Compound	Symmetry	Theory	Average DOS within approximately ±0.4 eV of the Fermi level [states/eV per atom]
TaSn2	I4/mcm	AM05	0.556